DFT results

[r²SCAN] Ni3 Sn4 [C2/m], (0 0 1) slab, thickness t = 5.0 Å: density of electronic states g(E) within roughly 0.2 eV on either side of the Fermi level = 0.657 states/eV per atom
[LDA] 2H-AlP, Mg on the Al site (MgAl), substituted fraction x = 1/18 (remark: doubtful: it includes the strain energy of another functional's geometry): substitutional energy = 1.2 eV